Simulation summary

G0W0@r2SCAN predicts that Mg2ScO2(BO3) (Pbam) has a computed band gap by G0W0 of 8.11 eV.